HfZrO4 (Pc), carbon–carbon defect pair (C_O–C_O), polar orthorhombic phase, Hf and Zr in alternate (001) planes, charge -1, spin 1/2, on the O site with 2 Hf and 2 Zr at a mean 2.19 Å and the O site with 2 Hf and 2 Zr at a mean 2.19 Å, about C1 symmetry, nucleus: Hf with 6 O at 2.04 to 2.42 Å and 1 C at 2.56 Å, 2.56 Å from the atom with the most spin by DD-PBE0 on HSE06 geometries (remark: hardly checked against measurements for such a metal; this charge is never the stable one; the orbital term is left out, and may be large; the isotropic part lacks core polarization) -> isotropic ¹⁷⁷Hf hyperfine coupling a 47.3 MHz, axial ¹⁷⁷Hf hyperfine coupling b (A∥ = a + 2b) 6.03 MHz
θ-Al2O3 (C2/m), magnesium–hafnium defect pair (Mg_Al–Hf_Al), charge -1, spin 1/2, on the Al site with 6 O at a mean 1.93 Å and the Al site with 6 O at a mean 1.93 Å, about C1 symmetry, nucleus: Hf with 6 O at 2.05 to 2.26 Å, part of the defect and with the most spin by r2SCAN on HSE06 geometries (remark: hardly checked against measurements for such a metal; the orbital term is left out, and may be large; the isotropic part lacks core polarization) -> isotropic ¹⁷⁷Hf hyperfine coupling a 209 MHz, axial ¹⁷⁷Hf hyperfine coupling b (A∥ = a + 2b) -8.84 MHz
monoclinic HfO2 (P21/c), Nb on Hf's site next to a vacancy of O, charge -1, spin 1, on the O site with 4 Hf at a mean 2.20 Å, about C1 symmetry, nucleus: Hf with 7 O at 2.04 to 2.28 Å, 3.32 Å from the atom with the most spin by DD-PBE0 on HSE06 geometries (remark: hardly checked against measurements for such a metal; the isotropic part lacks core polarization) -> isotropic ¹⁷⁷Hf hyperfine coupling a 5.20 MHz, axial ¹⁷⁷Hf hyperfine coupling b (A∥ = a + 2b) -0.19 MHz
wurtzite AlN, oxygen–hafnium defect pair (O_N–Hf_Al), charge +1, spin 1/2, about C1 symmetry, nucleus: Hf with 3 N at 1.99 to 2.10 Å and 1 O at 2.13 Å, part of the defect and with the most spin by hybrid DFT (HSE06) (remark: hardly checked against measurements for such a metal; the orbital term is left out, and may be large; the isotropic part lacks core polarization) -> isotropic ¹⁷⁷Hf hyperfine coupling a 186 MHz, axial ¹⁷⁷Hf hyperfine coupling b (A∥ = a + 2b) 26.6 MHz
cubic Y2O3 (Ia-3), Hf on Y's site, charge 0, spin 1/2, on the Y site with 6 O at a mean 2.28 Å, about C1 symmetry, nucleus: Hf with 6 O at 2.06 to 2.14 Å, part of the defect, 3.5 Å from the atom with the most spin by hybrid DFT (HSE06) (remark: hardly checked against measurements for such a metal; the isotropic part lacks core polarization) -> isotropic ¹⁷⁷Hf hyperfine coupling a 16.6 MHz, axial ¹⁷⁷Hf hyperfine coupling b (A∥ = a + 2b) 0.22 MHz
alpha-quartz SiO2 (P3221), Hf on Si's site next to interstitial Cu, charge +2, spin 1/2, about C1 symmetry, nucleus: Hf with 4 O at 1.88 to 2.02 Å, part of the defect, 2.97 Å from the atom with the most spin by hybrid DFT (HSE06) (remark: hardly checked against measurements for such a metal; the isotropic part lacks core polarization) -> isotropic ¹⁷⁷Hf hyperfine coupling a -6.73 MHz, axial ¹⁷⁷Hf hyperfine coupling b (A∥ = a + 2b) 0.41 MHz
HfSiO4 (I41/amd), Ti on Hf's site next to a vacancy of Si, charge -3, spin 1/2, about Cs symmetry, nucleus: Hf with 8 O at 2.05 to 2.27 Å, 2.05 Å from the atom with the most spin by hybrid DFT (HSE06) (remark: the isotropic part lacks core polarization) -> isotropic ¹⁷⁷Hf hyperfine coupling a -9.74 MHz, axial ¹⁷⁷Hf hyperfine coupling b (A∥ = a + 2b) 2.50 MHz